First-principles data

HSE06 on r2SCAN geometries gives amorphous Ga-Zn mixed oxide with a molar Ga-to-Zn ratio of 1:2 (pristine) (remark: such values missed their lab check; a learned potential made the glass) a mean size of the quadrupole coupling C_Q of ⁶⁷Zn (highest of 7 quenched samples) of 26.4 MHz, a scatter (1σ) of the mean size of the quadrupole coupling C_Q of ⁶⁷Zn (over 7 quenched samples) of 2.0 MHz, a mean size of the quadrupole coupling C_Q of ⁷¹Ga (mean over 7 quenched samples) of 15.8 MHz, a mean size of the quadrupole coupling C_Q of ⁷¹Ga (lowest of 7 quenched samples) of 14.6 MHz, a mean size of the quadrupole coupling C_Q of ⁷¹Ga (highest of 7 quenched samples) of 17.5 MHz and a scatter (1σ) of the mean size of the quadrupole coupling C_Q of ⁷¹Ga (over 7 quenched samples) of 1.0 MHz.